First-principles data

According to r2SCAN+SOC, BaMgAg2In2 (P-3m1) has a volume of 26.6 Å^3/atom.
According to r²SCAN, YPb2SbO6 (C2/m) has a ΔEf of -2.06 eV atom⁻¹.
According to MS-PBEl, HfAgNiCu (Pmmm) has a calculated band gap of 0.00 eV.
At the PBEsol level, Zr3NiAgCuAl3 (P-6) shows a stiffness matrix element C33 of 176.1 GPa, a stiffness matrix element C44 of 101.4 GPa, a νH of 0.289, a polycrystalline longitudinal elastic wave velocity vl of 5.855 km/s, a polycrystalline transverse sound velocity of 3.190 km/s and a Debye temperature (elastic) of 414.6 K.
According to optB88-vdW, Y2InSn (Amm2) (remark: doubtful: it includes the strain energy of another functional's geometry) has a ΔEf of -0.67 eV atom⁻¹.
Experiment gives HfSi (Pnma) a formation enthalpy of -142.26 kJ/mol. According to PBEsol, HfSi (P63/mmc) has a ΔEf of -0.13 eV atom⁻¹.
At the PBEsol+DMFT level, IrRhZnGa (F-43m) (-1.5% biaxial strain in the (110) plane) shows a largest long-lived d-shell local moment in the paramagnetic state of 0.038 Bohr magnetons, a max. d-shell μ_inst of 1.122 Bohr magnetons and a quasiparticle mass renormalization of 1.047.
According to HSE06+D3, solid hydrogen peroxide (HO) (+2.4% biaxial strain in the (110) plane, other dimensions held) has an average distance from each atom to its closest neighbor of 0.991 Å, a shortest H–X distance (X in the first shell) of 0.991 Å and a longest H bond length in the first coordination shell of 0.991 Å.
According to PET-MAD-S 1.6 (machine-learned potential), In2Ga2AlSb5 (R3m) has a ΔEf of -0.22 eV atom⁻¹.
According to PBEsol, AgSc3As2Se2 (P-4m2) has a volume of 27.0 Å^3/atom.
When CdO (Fm-3m) is measured, the smallest direct gap is 2.3 eV (approximate). At the rVV10 level, CdO (cadmium oxide) (I4/m) (remark: doubtful: the gap is so narrow that the bands may be crossed or inverted) shows a calculated minimum vertical band gap of 0.058 eV.
At the HSE06 level, NaGeSb (P6_3mc) (+2% biaxial strain in the (0001) plane) shows a calculated minimum vertical band gap of 0.515 eV, a strain energy of 5.737 meV per atom and an average in-plane stress (tensile positive) of 1.576 GPa.
According to r²SCAN, CaPtGeH (P4/nmm) has a volume of 16.4 Å^3/atom.
According to optB88-vdW, CaWS4 (I41/a) has a volume of 24.3 Å^3/atom.
At the LDA level, BaCa2ZnO4 (Cmmm) shows a volume of 13.7 Å^3/atom.
At the PBEsol level, CsRbH2Se2 (P1) shows a mean high-frequency relative permittivity of 3.198 and a long-wavelength index of refraction (isotropic average) of 1.788.